Simulation summary

a-In–Ga–Zn–O with cation ratio In:Ga:Zn = 1:3:6, O atom (of a hydroxyl; neighbours Ga at 1.91 Å (which has 5 O), In at 2.23 Å (6 O), Zn at 2.24 Å (6 O); H at 0.994 Å; 0.99 Å from the defect) at interstitial H (charge +1; as a hydroxyl; nearest metals Ga at 2.3 Å, Zn at 2.5 Å, In at 2.6 Å, In at 2.9 Å and Ga at 2.9 Å) / r2SCAN meta-GGA (remark: not checked against measurements; a learned potential made the glass; without the cell's charged background, about 0.2 eV higher per unit of positive charge; with the core hole its sign may differ) / initial-state ΔBE(O 1s) vs. the O mean in the defect-free film: 0.50 eV / initial-state O 1s core-level shift (CLS) from the same atom's binding energy in the pristine structure: 1.01 eV